Simulation summary

compound  symmetry  method  calculated min. direct gap [eV]
BiNiO2F  Cc, monoclinic  hybrid DFT (HSE06)  3.66
copper molybdate  C2/m, monoclinic  hybrid DFT (HSE06)  2.85